Calculations on the GaScMgO4 (11-20) surface (R3m) (slab thickness = 6.6 Å) with DFT (PBEsol) yield an electron affinity of 2.67 eV. With DFT (PBEsol), we obtain for the (11-20) surface of GaAl4Sb5 (R3m) (4.3 Å film) an electron affinity of 3.79 eV.